Calculated properties

Crystal  Symmetry  Case  lab value  Theory  Remark  Result
MnNi2  C2/m  -  -  PET-OMat-S (machine-learned potential)  -  cell volume per atom 11.6 Å³ per atom
YTaN2O  P4mm  at 10 GPa  -  HLE17  -  orientationally averaged effective hole mass (harmonic average) 0.478 m_0
Mo₃Fe  Pm3̄n  at the lattice parameters of V₃Fe  -  DFT-r2SCAN  -  bulk modulus B_0 494 GPa
Sc₄AsTeSeS  Imma  ordered Imma structure with 50% unlike-atom pairs  -  MACE-MPA-0 (machine-learned potential)  -  energy relative to the ordered P2/m structure -1.304 meV per atom
orthorhombic MgSiN₂  Pna2₁  at a pressure of 4 GPa  -  DFT-r2SCAN  -  strong-absorption onset (α = 10 μm⁻¹) 6.130 eV; optical reflectivity at a wavelength of 589 nm 11.64 %; n(589 nm) 2.035; imaginary part of the refractive index at 589 nm 0.000; n(193 nm) 2.948; imaginary part of the refractive index at 193 nm 0.451
KNbS₃  Amm2  uniaxially strained by -1.2% along [001]  -  optPBE-vdW  doubtful: it relaxed to a cell whose proportions differ from the given one's by over 8%  cell volume per atom 25.3 Å³ per atom
Ca₂Co₂N₃  C2/m  -  -  DFT-PBEsol  -  unit-cell parameter a 9.872 Å; lattice parameter b 3.313 Å; c 5.469 Å; D_calc 4.673 g/cc; average nearest-neighbor distance 2.008 Å; lattice parameter β (conventional cell) 107.5 deg
Nb₃W₆Ta₂Mo  Immm  at a pressure of 3 GPa  -  DFT-r2SCAN  -  unit-cell parameter a 4.527 Å; lattice parameter b 9.058 Å; c 9.594 Å; D_calc 15.53 g/cc; average nearest-neighbor distance 2.759 Å; smallest first-neighbour distance of niobium 2.751 Å
Sc₂Ru₄GaTl  P4/mmm  -  -  PET-MAD-S 1.6 (machine-learned potential)  -  formation enthalpy -0.30 eV/atom
TaMn₂In  P4/mmm  ferromagnetic (001) planes stacked antiferromagnetically  -  DFT-PBEsol  -  unit-cell parameter a 3.096 Å; c 6.053 Å; D_calc 11.61 g/cc; average nearest-neighbor distance 2.625 Å
rock-salt RbF  Fm-3m  +2% uniaxial strain along [001], other dimensions held  unstrained RbF (Fm-3m): electronic permittivity = 1.96; unstrained RbF (cubic, Fm-3m): refractive index = 1.396 (at 589 nm)  DFT-PBEsol  -  lowest optical-branch frequency at the BZ center (negative for an imaginary mode) 122.8 cm-1; relative permittivity ε_r (electronic contribution, averaged over directions) 2.125; static refractive index n(0) averaged over directions 1.458; refractive index difference n_e − n_o -0.004
GeSeTe  -  2D sheet  -  vdW-DF-cx  without LO-TO splitting  highest-frequency Γ mode without LO–TO splitting 251 cm-1
SrCaY₄O₈  F4̄3m  (001) in-plane biaxial strain of -0.8%  -  DFT-r2SCAN  -  D_calc 4.476 g/cc; average nearest-neighbor distance 2.285 Å; smallest first-neighbour distance of strontium 2.384 Å; d_max from Sr to its first coordination shell 2.384 Å; ε_⊥ (normal to the (001) plane) 0.985 %
Ag₃Cu₃Sn₂  R3m  at a pressure of 3 GPa  -  DFT-r2SCAN  -  electronic DOS in a window of about ±0.2 eV centered on the Fermi energy 0.209 states/eV per atom
Mn₂CoN  P6̄m2  at the lattice parameters of Mn₂IrN  -  DFT-r2SCAN  -  electronic DOS in a window of about ±0.2 eV centered on the Fermi energy 0.584 states/eV per atom; average electron speed at the Fermi level 2.043 10⁵ m/s; near-E_F spin polarization -51.95 %; highest spin moment of any atom 2.822 μB
Ni₃Mg  I4/mmm  -  -  TM  doubtful: it includes the strain energy of another functional's geometry  formation enthalpy 0.01 eV/atom
CaIn2I4  C2/m  -  -  DFT-HSE06  -  calculated electronic band gap 2.91 eV
InAl₅P₃Sb₃  P3m1  (0001) in-plane biaxial strain of -1.6%  -  mBEEF  -  energy difference ΔE with respect to the unstrained lattice 6.092 meV per atom; mean in-plane stress (negative in compression) -2.360 GPa
OsBi₆O₁₂  R3̄  at a pressure of 4 GPa  -  DFT-PBEsol  -  cell volume per atom 14.3 Å³ per atom
Sr2FeNbO6  C2/m  -  -  DFT-PBEsol  not the ground state  magnetic moment 0.49 μB per atom
CoIrAl₂  I4/mmm  -  -  DFT-r2SCAN  -  electronic DOS in a window of about ±0.2 eV centered on the Fermi energy 0.410 states/eV per atom
Ba₂CoAl  R3m  -  -  PET-OMat-S (machine-learned potential)  -  C11 35.72 GPa; C12 23.06 GPa; C13 0.15 GPa; C33 0.21 GPa; C44 -0.29 GPa
CO2-III  Cmce  +2.4% uniaxial strain along [100]  -  HSE06+D3  -  conduction-band effective mass 0.71 m_0
Xe  Im3̄m  at a pressure of 2 GPa  -  HSE06+D3  doubtful  orientationally averaged effective hole mass (harmonic average) 1.013 m_0